Within DFT-HSE06, rock-salt sodium bromide (Fm3̄m) (+1.5% biaxial strain in the (111) plane, other dimensions held) is found to have a computed band gap of 5.07 eV. In experiments on unstrained NaBr (NaCl structure, Fm-3m), the band gap is 7.5 eV. Within CHGNet 0.3.0 (machine-learned potential), GdPt4In (F-43m) (-0.75% biaxial strain in the (001) plane) is found to have a volume of 18.8 Å³/atom. lanthanum orthotantalate (I4̄m2) was studied in GW (G0W0 from PBE), where its computed band gap equals 3.71 eV. Ba₃S₆W (Fm3̄m) (at 6 GPa) was studied in DFT-PBE, where its lattice constant a equals 10.20 Å, its density equals 4.930 g/cm³, its mean distance to the nearest neighbour equals 2.631 Å, its shortest distance from W to its first shell of neighbours equals 2.331 Å, its longest distance from W to its first shell of neighbours equals 2.331 Å and its change in volume equals -9.421 %.